When rhombohedral MoSi₇C₈ (space group R3m) (ε_[0001] = -0.5%, uniaxial) is calculated with DFT-r2SCAN, the unit-cell parameter a is 3.089 Å, the cell parameter along the c axis is 61.62 Å, the crystal density is 3.802 g cm⁻³, the average distance from each atom to its closest neighbor is 1.893 Å, the shortest Mo nearest-neighbour distance is 2.006 Å and the largest Mo–ligand distance in the first coordination shell is 2.105 Å.
When rhombohedral InSc₃O₆ (indium scandium oxide) (space group R3) (+1% biaxial strain parallel to (0001)) is calculated with DFT-PBE, the unit-cell parameter a is 5.472 Å, the cell parameter along the c axis is 14.38 Å, the crystal density is 4.619 g cm⁻³, the average distance from each atom to its closest neighbor is 2.099 Å, the shortest Sc nearest-neighbour distance is 2.089 Å and the largest Sc–ligand distance in the first coordination shell is 2.228 Å.
When stannite Cu₂CdSiTe₄ (under 8 GPa pressure) is calculated with DFT-PBEsol, the unit-cell parameter a is 5.881 Å, the cell parameter along the c axis is 11.30 Å, the crystal density is 6.611 g cm⁻³, the average distance from each atom to its closest neighbor is 2.484 Å, the shortest Cd nearest-neighbour distance is 2.703 Å and the largest Cd–ligand distance in the first coordination shell is 2.703 Å. When Cu2CdSiTe4 (tetragonal, I-42m) at ambient pressure is measured, a = 6.073 Å and the density is 5.8811 g/cm³ (calculated from X-ray cell).
When trigonal MgZn₂O₃ (magnesium zinc oxide) (space group P3m1) (ε_[11̄00] = -1%, uniaxial) is calculated with DFT-PBEsol, the unit-cell parameter a is 3.235 Å, the cell parameter along the c axis is 15.54 Å, the crystal density is 4.752 g cm⁻³, the average distance from each atom to its closest neighbor is 1.970 Å, the shortest Mg nearest-neighbour distance is 1.959 Å and the largest Mg–ligand distance in the first coordination shell is 1.985 Å.